{"compound": "Hf8Zr8CN15", "space_group": "R3m", "system": "spin-unpolarized", "method": "DFT-r2SCAN", "formation energy [eV/atom]": -1.9}